{"compound": "Be2I3Cl", "space_group": "Cm", "method": "r²SCAN+rVV10", "hole mass 4° off the a-axis [m_0]": 2.1, "hole eff. mass (b direction) [m_0]": 2.3, "effective hole mass along a direction tilted 4° from the normal to the a–b plane [m_0]": 4.1}
{"compound": "PdS2", "space_group": "C2/m", "method": "r²SCAN+rVV10", "hole mass 14° off the bc-plane normal [m_0]": 0.46, "hole eff. mass (b direction) [m_0]": 0.85, "effective hole mass along a direction tilted 14° from the c axis [m_0]": 1.8}
{"compound": "RbReH2Cl8", "space_group": "P-1", "method": "r²SCAN+rVV10", "effective hole mass along a direction 13 degrees from the crystallographic b axis [m_0]": 1.8, "hole mass 19° off the bc-plane normal [m_0]": 4.2, "effective hole mass along a direction tilted 4° from the normal to the a–b plane [m_0]": 12}
{"compound": "C3H5N7O2", "space_group": "Cc", "method": "r²SCAN+rVV10", "hole mass 2° off the a-axis [m_0]": 3.6, "effective hole mass along a direction tilted 2° from the normal to the a–b plane [m_0]": 15}
{"compound": "BaO7Si2Zn2", "space_group": "Cmcm", "method": "r2SCAN meta-GGA", "hole effective mass along [001] [m_0]": 1.5, "hole eff. mass (b direction) [m_0]": 5.8, "effective mass of holes in the a direction [m_0]": 6.2}
{"compound": "K2GeO2", "space_group": "P-1", "method": "r2SCAN meta-GGA", "effective hole mass along a direction 6 degrees from the crystallographic b axis [m_0]": 0.94, "hole mass 9° off [1−11] [m_0]": 5.5, "hole mass 20° off [10−1] [m_0]": 7.9}
{"compound": "Br4Cs2I2Se", "space_group": "I4/mmm", "method": "r²SCAN+rVV10", "effective mass of holes in the a–b plane [m_0]": 9.9, "hole effective mass along [001] [m_0]": 0.036}
{"compound": "C26H20B2F8N8Pd", "space_group": "P-1", "method": "r²SCAN+rVV10", "hole mass 13° off [01−1] [m_0]": 1.0, "hole mass 10° off [111] [m_0]": 3.7, "hole mass 29° off the bc-plane normal [m_0]": 17}